Crystal, Symmetry, Method, Remark, Volume per atom [Å^3/atom]
O, P42/mnm, r²SCAN+D3(BJ), doubtful, 18.0
Cd1 K4 P2, "R-3m, rhombohedral", GGA-PBEsol, -, 34.7